First-principles data

formula  symmetry  case  theory  remark  result
2H-tungsten disulfide  -  Ni_W  DD-RSH-CAM  -  nearest-neighbour Ni–S distance, charge state 0 2.33 Å; off-center displacement of Ni (charge state 0) 0.28 Å; nearest-neighbour Ni–S distance, charge state -1 2.33 Å; off-center displacement of Ni (charge state -1) 0.34 Å; nearest-neighbour Ni–S distance, charge state -2 2.33 Å; off-center displacement of Ni (charge state -2) 0.28 Å
α-Ga2O3  R-3c  vacancy on O's site, neutral, 1e20 defects/cm³, averaged over directions  r2SCAN + T-matrix and Boltzmann transport  this method missed its lab check; may not be converged in the phonon mesh; the change in the bonds probably reaches beyond the atoms calculated; a lower structure may have been missed; this charge state may not be the stable one  phonon thermal conductivity at 200 K 21.9 W/(m·K); phonon thermal conductivity at 400 K 10.4 W/(m·K); phonon thermal conductivity at 600 K 6.96 W/(m·K)
the gas-phase dissociative ionization e⁻ + MgI(OH) → MgI + OH⁺ + 2 e⁻  -  -  r2SCAN-D4//ωB97X-D3(BJ)  not checked against measurements  thermodynamic threshold energy at 0 K 17.41 eV
CH2NC adsorbed on Cu(111)  -  -  rev-vdW-DF2  this method missed its lab check  E_f [CH4(g)/NH3(g)/H2(g) reference] 4.19 eV
α-cristobalite SiO2(101) with 4.9 Q³ silanols/nm²  -  Br atom (in Br2HHfO; bonded to Hf; one of 2 alike) of the adsorbed product of the step O-HfBr3* + H2O → O-HfBr2(OH)* + HBr (earlier: HfBr4 binds at O-H and loses Br as HBr), adsorbate coverage of 0.61 per nm²  r2SCAN ΔSCF on r2SCAN+rVV10 geometries  its lab check passed, but had no case like this; the product may have lower forms  Br 3d5/2 core ionization energy (relative to the vacuum level of the surface with no adsorbate, calibrated using one experimental peak) 74.49 eV
lone Ir adatom on an In-doped Ir(111) surface (1/4 of top-layer sites substituted)  -  -  RPBE  not checked against measurements; the added element's arrangement is assumed  Ed (hopping, easiest direction) 0.906 eV; adatom–surface atom exchange barrier, Eex 1.053 eV
anatase titanium dioxide  -  F_O  DFT-HSE06  a further charge may be stable; this method missed its lab check  highest stable charge state 1 e; minimum stable charge state 0.00 e
zincblende Ge0.5Si0.5  #216  Al_Si, ordered cell, defect charge -1, defect density 1e20 cm⁻³, scattering by free carriers not included  PBEsol (partly with r2SCAN force constants) + T-matrix and Boltzmann transport  the same calculation in r2SCAN missed its lab check on dopants that give free carriers; the change in the bonds probably reaches beyond the atoms calculated; the real, disordered material conducts heat much less well  avg. phonon-defect relaxation rate 1/τ_def (f = 0.5 THz) 0.0043 ns⁻¹; avg. phonon-defect relaxation rate 1/τ_def (f = 1 THz) 0.075 ns⁻¹; avg. phonon-defect relaxation rate 1/τ_def (f = 1.5 THz) 0.51 ns⁻¹; avg. phonon-defect relaxation rate 1/τ_def (f = 2 THz) 4.6 ns⁻¹; avg. phonon-defect relaxation rate 1/τ_def (f = 3 THz) 42 ns⁻¹; avg. phonon-defect relaxation rate 1/τ_def (f = 4 THz) 25 ns⁻¹
bare (111) slab of bixbyite-phase In2O3  -  surface In atom (bonded to 5 O, and to O of the adsorbate; 1.3 Å below the adsorbate-free surface's top heavy atom; one of 2 alike) beside the adsorbed product of the step MoO2Cl2 → MoO2Cl* + Cl*, adsorbate coverage of 0.56 per nm²  r2SCAN ΔSCF on r2SCAN+rVV10 geometries  its lab check passed, but had no case like this; its calibration, in a metal, may not carry over; the product may have lower forms  In 3d5/2 core ionization energy (relative to the vacuum level of the surface with no adsorbate, calibrated using one experimental peak) 449.44 eV
Ge(100)-(2×1) with 0.5 ML OH and 0.5 ML H (one of each on every dimer, OH all on one side of the row)  -  gain peak (mostly the symmetric C-H stretch of CH3 bonded to N) in the infrared difference spectrum (after less before, reacting groups only, field normal to the surface, 20 cm-1 line width) of the step O-H* + Hf(NMe2)4 → O-Hf(NMe2)3* + HNMe2, in-plane cell area of 1.3 nm²  r2SCAN+rVV10  the product may have lower forms  harmonic frequency 2939 cm⁻¹
clean Ru(0001)  -  C atom (in C2H6N; bonded to 3 H and N; one of 2 alike) of the adsorbed product of the step SiMe3* → SiMe2* + Me* (earlier: SiMe3(NMe2) dissociates at its bond to NMe2), adsorbate coverage of 0.99 per nm²  PBEsol ΔSCF on r2SCAN+rVV10 geometries  not checked against measurements; the product may have lower forms  C 1s BE shift from C attached to 3 H and one N in TMSDMA vapor, after addition of the adsorbate-free substrate's work function -0.77 eV
clean W(110)  -  reaction HfCp(NMe2)3 → C11H22HfN3* + H* (by C-H scission; HfCp(NMe2)3 = (cyclopentadienyl)tris(dimethylamido)hafnium) at a full inhibitor layer of acetylacetone (enol) (bound by Hacac → C5H7O2* + ½ H2; 2.7 per nm²), supercell area 1.48 nm², p_gas = 10 Pa  transition-state theory on r2SCAN+rVV10  not checked against measurements; with estimated vibrations  Arrhenius Ea of the reaction from the adsorbed state at 250 °C 2.28 eV; log10 of the attempt frequency for reaction from the adsorbed state in s⁻¹ at 250 °C 8.2; log k (base 10, k in s⁻¹) for the surface reaction from the adsorbed state at 250 °C -13.8; log10 of the reaction probability at 250 °C -26.1
HF molecule in water  -  singlet  ωB97M-V/SMD//B3LYP-D4 with 12 explicit outer waters  -  average net IAO charge on all outer waters combined 0.17 e
aqueous cleavage of the Si-Si bond of SiH(NH2)2-SiH3 (a cluster model of silicon-rich nitride) by HF2⁻  -  with 3 extra explicit water molecules and 1 M etchant, via an associative route  r2SCAN-D4/SMD//B3LYP-D4  this method missed its lab check; probably overstates the barrier, as another protonated group would leave first  Gibbs energy of activation at 25 °C taken as the largest increase from the reactants or any preceding minimum 55.8 kJ mol⁻¹; log₁₀(k_TST/s⁻¹) per bond (25 °C, [etchant] = 1 M) 3.0
amorphous In-Zn oxide (In:Zn = 1:3)  -  In atom (neighbours O at 2.12, 2.16, 2.21 and 2.24 Å; nearest metal Zn at 3.02 Å; 1.76 Å from the defect) with the most spin in its sphere at an O vacancy (charge +1; the missing O was bonded to 2 In and 2 Zn; nearest metals In at 1.8 Å, Zn at 2.3 Å, In at 2.6 Å, Zn at 3.2 Å and Zn at 3.3 Å)  DFT-r2SCAN  a learned potential made the glass; it may ionize in a larger cell; this form is never the stable one in HSE06  s-projected atomic spin population (PAW sphere) 0.128 electrons; p-electron spin moment of the atom within its PAW sphere 0.083 electrons; spin-up minus spin-down d occupation in the atom's PAW sphere 0.002 electrons
Sn_6/hydroxylated α-Al2O3(0001) with 15.3 μ-OH per nm²  -  putative global minimum, unreacted with the surface  rev-vdW-DF2  the same calculation in r2SCAN+rVV10 missed its lab check; the program warned about an electronic state  energy released per atom on forming the adsorbed cluster from free gas-phase atoms (positive if exothermic) 2.81 eV
the gas-phase reaction RuCp2 → RuCp + Cp  -  -  ωB97M-V//PBE0-D3(BJ)  not checked against measurements; unsure, as CCSD(T) disagrees  bond-breaking enthalpy at 298 K 579.8 kJ mol⁻¹; Gibbs energy change on reaction at 298 K and 1 bar 508 kJ mol⁻¹; Gibbs energy change on reaction at 500 K and 1 bar 459 kJ mol⁻¹; Gibbs energy change on reaction at 700 K and 1 bar 411 kJ mol⁻¹
C6H6 adsorbed on CN-precovered Mo(110) with 4.5 CN per nm²  -  in-plane cell area 1.12 nm²  RPBE//rev-vdW-DF2  the same calculation in rev-vdW-DF2 missed its lab check on clean surfaces; the layer rearranges into a higher form than its reference, and a lower one may exist  Ead (negative = bound) 0.08 eV; ΔE_ads relative to the clean surface (positive = weaker adsorption) 1.02 eV
distorted form of the adsorbate-free c-TaN(100) surface  -  surface Ta atom (bonded to 5 N, and to N of the adsorbate; 0.4 Å below the adsorbate-free surface's top heavy atom; one of 2 alike) beside intact adsorbed HfCp(NMe2)3, adsorbate coverage of 0.65 per nm²  RPBE ΔSCF on r2SCAN+rVV10 geometries  its lab check passed, but had no case like this; the thin slab distorts; the surface is metastable, as it has a lower form; the slab is probably too thin, so it may be 0.4 eV off; a bond of the surface opens  Ta 4f7/2 relative binding energy (substrate line set to zero) -0.23 eV
clean Co(0001)  -  surface Co atom (bonded to 9 Co, and to 2 C and O of the adsorbate; 0.1 Å above the adsorbate-free surface's top heavy atom) beside intact adsorbed acetylacetone (enol), adsorbate coverage of 1.19 per nm²  r2SCAN on r2SCAN+rVV10 geometries  -  Q_Bader of Co (ground state) 0.14 e; QTAIM charge of Co in the presence of the core hole, including the hole's charge 0.02 e; ground-state μ_spin(Co) 1.59 μ_B; local spin magnetic moment on Co in the core-hole state 0.28 μ_B
gas-phase dissociation Ta(NEt2)⁺ (rearranged) → Ta + NEt2⁺ (rearranged)  -  -  ωB97M-V//ωB97X-D3(BJ)  not checked against measurements; a ground state's spin is unsure; an atom's spin-orbit lowering may be too small  reaction energy for dissociation at 0 K 2.00 eV
wurtzite gallium nitride  #186  Ga_i, charge +2, spin 1/2, about C3v symmetry, nucleus: N with 5 Ga at 1.95 to 2.23 Å, 1.95 Å from the atom with the most spin, mean of 3 alike  PBEsol on HSE06 geometries  -  ¹⁴N Fermi contact hyperfine constant 34.9 MHz; axial part b of the ¹⁴N hyperfine interaction (A∥ = a_iso + 2b) 3.03 MHz; ¹⁴N nuclear quadrupole coupling constant 0.70 MHz; Voronoi spin population of the atom 0.068 electrons
O2 adsorbed on a bare InP(110) slab  -  associative (non-dissociative) adsorption at 0.68 nm⁻²  RPBE-D3//r2SCAN+rVV10  the same calculation in r2SCAN+rVV10 missed its lab check; a bond of the surface opens  energy of adsorption, negative when adsorption is favorable -0.93 eV
amorphous HfO2 film surface with an areal OH density of 6.7/nm²  -  reaction O-H* + SiMe3(NMe2) → O-SiMe3* + HNMe2 (SiMe3(NMe2) = (dimethylamino)trimethylsilane), supercell area 1.19 nm², p_gas = 10 Pa  transition-state theory on rev-vdW-DF2//r2SCAN+rVV10  not checked against measurements; one patch of a glass that a learned potential made; other bonds change too  Arrhenius desorption energy E_des of the gaseous product, T = 250 °C 0.46 eV; log10 k in s⁻¹ for the product desorption step at 250 °C 12.3